Formula  Space group  System  Method  Remark  Electron band mass [m_0]
BiSbSSe₂  P2/m  -  r2SCAN+D3(BJ)  -  0.15
zincblende MgSe  -  -  WC  -  0.18
Zn₃STeSe  Cc  -  DFT (r2SCAN)  -  0.14
CsO₄Br  I4₁/amd  -  DFT (PBEsol)  -  0.68
AuGaTe₂  Ibam  2D slab, 1 ML  TASK  -  0.28
Hf₃ZrS₂Se₆  Pm  2D slab, 1 ML  mTASK  doubtful  0.44
AgCuAl₂S₄  I4̄2m  -  HLE16  -  0.34
Pb₆Se₅S  P6̄2m  -  hybrid DFT (HSE06)  doubtful: the gap is so narrow that the bands may be inverted  0.06